Computed values

We ran RPBE on rescaled rev-vdW-DF2 geometries on a single Sn-for-Si substitution 4.6 Å deep in the Si/Ti-terminated C54-TiSi₂(131) slab (c > b > a cell setting) (remark: the same calculation in rev-vdW-DF2 missed its lab check on pure metals) and found that its E_sub (Sn replacing Si, solid α-Sn and solid Si references) is 1.43 eV. We ran r2SCAN+rVV10 on rescaled rev-vdW-DF2 geometries on Ni/Si-terminated NiSi(010) with one Ni atom 5.0 Å below the surface replaced by Pt (indexed with b < a < c) (remark: the same calculation in rev-vdW-DF2 missed its lab check on pure metals) and found that its Pt-on-Ni substitutional formation energy E_form with chemical potentials from the elemental solids (Ni ferromagnetic) is -0.27 eV.